First-principles data

A neutral oxygen vacancy (V_{O}) in orthorhombic LiMnO2 was studied in r2SCAN+U, where its vacancy-induced change in total magnetic moment equals 0.00 Bohr magnetons.
A neutral oxygen vacancy (V_{O}) in Sr2MnFeO6 (space group Fm-3m) was studied in r2SCAN+U, where its vacancy-induced change in total magnetic moment equals -0.35 Bohr magnetons.